Q: What does r2SCAN give for orthorhombic Nb3TiZr (Cmcm, #63)?
A: The average volume per atom is 19 Å3/atom.

Q: What does r2SCAN give for orthorhombic GaIn2BaGe (Imm2, #44)?
A: The average volume per atom is 27 Å3/atom.

Task: estimate the r2SCAN result for YScMg (Cmcm).
Answer: average volume per atom 27 Å3/atom

Q: What does r2SCAN give for orthorhombic V5As3 (Pnma, #62)?
A: The average volume per atom is 15 Å3/atom.

Q: What does r2SCAN give for tetragonal Ir2MoV (P4/mmm, #123)?
A: The average volume per atom is 14 Å3/atom.

Q: What does r2SCAN give for monoclinic AgNiY3 (C2/m, #12)?
A: The average volume per atom is 25 Å3/atom.

Task: estimate the r2SCAN result for tetragonal Al4PtFe3 (P4/mmm, #123).
Answer: average volume per atom 13 Å3/atom

Q: What does r2SCAN give for MgRhIn2 (Cmcm)?
A: The average volume per atom is 20 Å3/atom.

Task: estimate the r2SCAN result for monoclinic Sn3CuAg4Se8 (C2/m, #12).
Answer: average volume per atom 22 Å3/atom

Task: estimate the r2SCAN result for triclinic WTmO4Br (P-1, #2).
Answer: average volume per atom 17 Å3/atom

Q: What does r2SCAN give for tetragonal Ir3RuCa2Ge4 (P-4m2, #115)?
A: The average volume per atom is 18 Å3/atom.

Q: What does r2SCAN+rVV10 give for Cs3Ce3PaSe8 (R-3m)?
A: The average volume per atom is 37 Å3/atom.